DFT results

## TaTi<sub>5</sub>C<sub>3</sub> [R3]
rSCAN results
density of electronic states g(E) within roughly 0.2 eV on either side of the Fermi level: 0.885 states/eV per atom

## TaTi<sub>2</sub>Mo<sub>3</sub>Al<sub>2</sub> [C2]
r2SCAN+D3(BJ)-ATM results
density of electronic states g(E) within roughly 0.2 eV on either side of the Fermi level: 1.042 states/eV per atom

## As<sub>3</sub>AlN<sub>3</sub>P [P3m1]
r2SCAN+rVV10 results
density of electronic states g(E) within roughly 0.2 eV on either side of the Fermi level: 0.239 states/eV per atom

## MgLu<sub>2</sub>C<sub>2</sub> [P-3m1]
r2SCAN meta-GGA results
density of electronic states g(E) within roughly 0.2 eV on either side of the Fermi level: 0.039 states/eV per atom

## Sc<sub>3</sub>AlC [Cmmm], lattice fixed to that of Sc<sub>3</sub>AlO
DFT (PBEsol) results
density of electronic states g(E) within roughly 0.2 eV on either side of the Fermi level: 0.632 states/eV per atom

## LuZr3 [P-6m2]
HISS+SOC results
density of electronic states g(E) within roughly 0.2 eV on either side of the Fermi level: 0.718 states/eV per atom
average electron speed at the Fermi level: 3.427 10⁵ m/s

## Sr<sub>2</sub>ZnGa<sub>3</sub> [Cm]
vdW-DF-cx results
density of electronic states g(E) within roughly 0.2 eV on either side of the Fermi level: 0.357 states/eV per atom

## SnGe<sub>4</sub>C [I-4m2], (001) plane strained biaxially by +1.5%
MS2 results
remark: doubtful: the average over energy may be far from the value at the Fermi level itself, and can even change the other way
density of electronic states g(E) within roughly 0.2 eV on either side of the Fermi level: 0.178 states/eV per atom

## Ba<sub>2</sub>PdAuP<sub>2</sub> [P-6m2], under an applied pressure of 2 GPa
DFT (PBEsol) results
remark: doubtful: the average over energy may be far from the value at the Fermi level itself, and can even change the other way
density of electronic states g(E) within roughly 0.2 eV on either side of the Fermi level: 0.220 states/eV per atom

## Hf<sub>3</sub>ZrCN<sub>3</sub> [Pm-3m], (110) plane strained biaxially by -0.8%
HSE06 hybrid DFT results
density of electronic states g(E) within roughly 0.2 eV on either side of the Fermi level: 0.212 states/eV per atom
energy difference ΔE with respect to the unstrained lattice: 2.871 meV atom⁻¹
average in-plane stress (tensile positive): -4.950 GPa

## delafossite PdCoO<sub>2</sub>
DFT-LDA results
density of electronic states g(E) within roughly 0.2 eV on either side of the Fermi level: 0.155 states/eV per atom
average electron speed at the Fermi level: 5.478 10⁵ m/s

## AgCuIn [I4mm], (100) biaxial strain, ε<sub>∥</sub> = -4.5%, ε<sub>⊥</sub> = 0
r2SCAN meta-GGA results
density of electronic states g(E) within roughly 0.2 eV on either side of the Fermi level: 0.210 states/eV per atom
average electron speed at the Fermi level: 13.05 10⁵ m/s
energy difference ΔE with respect to the unstrained lattice: 49.58 meV atom⁻¹
average in-plane stress (tensile positive): -11.69 GPa

## Mg<sub>6</sub>AlSn [Amm2]
DFT-LDA results
density of electronic states g(E) within roughly 0.2 eV on either side of the Fermi level: 0.339 states/eV per atom

## ZrIn<sub>3</sub> [I4/mmm], (001) plane strained biaxially by +1.2%
HSEsol results
density of electronic states g(E) within roughly 0.2 eV on either side of the Fermi level: 0.312 states/eV per atom
average electron speed at the Fermi level: 7.351 10⁵ m/s
energy difference ΔE with respect to the unstrained lattice: 3.701 meV atom⁻¹
average in-plane stress (tensile positive): 2.432 GPa

## BaMgZn [P4/nmm]
v2-sregTM results
remark: doubtful: the average over energy may be far from the value at the Fermi level itself, and can even change the other way
density of electronic states g(E) within roughly 0.2 eV on either side of the Fermi level: 0.798 states/eV per atom

## Pb<sub>2</sub>CdSnTe<sub>4</sub> [P4mm], (110) plane strained biaxially by -0.8%
r2SCAN+SOC results
density of electronic states g(E) within roughly 0.2 eV on either side of the Fermi level: 0.087 states/eV per atom
energy difference ΔE with respect to the unstrained lattice: 1.504 meV atom⁻¹
average in-plane stress (tensile positive): -0.940 GPa

## NbAgCo3Ni [R3m], +1.5% biaxial strain in the (0001) plane
r2SCAN+SOC results
density of electronic states g(E) within roughly 0.2 eV on either side of the Fermi level: 0.858 states/eV per atom
highest spin magnetic moment among all atomic sites: 1.637 μ_B
maximum magnitude of the site-projected orbital moment: 0.069 μ_B

## BaAsF [Cmcm], (001) plane strained biaxially by -1%
SG4 results
remark: doubtful
density of electronic states g(E) within roughly 0.2 eV on either side of the Fermi level: 0.154 states/eV per atom

## NbCuAl [P6<sub>3</sub>/mmc]
PBEsol+SOC results
density of electronic states g(E) within roughly 0.2 eV on either side of the Fermi level: 0.419 states/eV per atom

## BaAg2Si2 [I4/mmm], on the lattice of BaAg2Ge2
HSE06 hybrid DFT results
density of electronic states g(E) within roughly 0.2 eV on either side of the Fermi level: 0.320 states/eV per atom

## hcp gold [P6<sub>3</sub>/mmc]
DFT (PBEsol) results
density of electronic states g(E) within roughly 0.2 eV on either side of the Fermi level: 0.298 states/eV per atom
average electron speed at the Fermi level: 12.89 10⁵ m/s

## NbIrCo2 [P4/mmm]
HSEsol results
density of electronic states g(E) within roughly 0.2 eV on either side of the Fermi level: 0.305 states/eV per atom
average electron speed at the Fermi level: 5.550 10⁵ m/s
G<sub>VRH</sub>: 188.3 GPa
Hill-averaged Young's modulus: 470.0 GPa
C11: 515.5 GPa
C12: 247.6 GPa

## MgLaCo2P2 [P-3m1]
HSEsol results
density of electronic states g(E) within roughly 0.2 eV on either side of the Fermi level: 0.417 states/eV per atom
G<sub>VRH</sub>: 80.03 GPa
Hill-averaged Young's modulus: 200.8 GPa
C11: 245.2 GPa
C12: 86.72 GPa
C13: 80.16 GPa

## Zr<sub>2</sub>Ir [I4/mcm]
AM05 results
density of electronic states g(E) within roughly 0.2 eV on either side of the Fermi level: 1.189 states/eV per atom

## CaCuRuGe<sub>2</sub> [I-4m2]
HSE06 hybrid DFT results
density of electronic states g(E) within roughly 0.2 eV on either side of the Fermi level: 0.467 states/eV per atom
G<sub>VRH</sub>: 49.44 GPa
Hill-averaged Young's modulus: 127.1 GPa
C11: 158.5 GPa
C12: 58.96 GPa
C13: 74.99 GPa

## Hf<sub>3</sub>TiIn [Imm2], +2% strain applied along the [100] axis
TPSS results
density of electronic states g(E) within roughly 0.2 eV on either side of the Fermi level: 1.070 states/eV per atom

## Al<sub>5</sub>N<sub>2</sub>P<sub>2</sub>Sb [R3m]
N12 results
remark: doubtful
density of electronic states g(E) within roughly 0.2 eV on either side of the Fermi level: 0.252 states/eV per atom

## CrFeCoGa [F-43m], lattice fixed to that of CrFeCoSi
DFT (PBEsol) results
remark: doubtful
density of electronic states g(E) within roughly 0.2 eV on either side of the Fermi level: 0.456 states/eV per atom
average electron speed at the Fermi level: 1.989 10⁵ m/s
spin polarization near the Fermi level: 6.63 %
highest spin magnetic moment among all atomic sites: 2.296 μ_B

## VP (vanadium monophosphide) [P-6m2]
r2SCAN meta-GGA results
density of electronic states g(E) within roughly 0.2 eV on either side of the Fermi level: 0.303 states/eV per atom
average electron speed at the Fermi level: 2.833 10⁵ m/s
Drude ħω_p (rms average over x, y and z): 2.296 eV
ab-plane unscreened plasma frequency: 2.023 eV
c-axis Drude plasma frequency: 2.763 eV
direction-averaged ρλ: 31.36 10⁻¹⁶ Ω m²

## ZrTaAl4 [F-43m]
rev-vdW-DF2 results
density of electronic states g(E) within roughly 0.2 eV on either side of the Fermi level: 0.443 states/eV per atom

## TiGe [P-6m2]
MS-B86bl results
density of electronic states g(E) within roughly 0.2 eV on either side of the Fermi level: 0.514 states/eV per atom
spin polarization near the Fermi level: 69.15 %
highest spin magnetic moment among all atomic sites: 0.969 μ_B

## SrCaAuZn [Amm2]
DFT-LDA results
density of electronic states g(E) within roughly 0.2 eV on either side of the Fermi level: 0.645 states/eV per atom
average electron speed at the Fermi level: 4.041 10⁵ m/s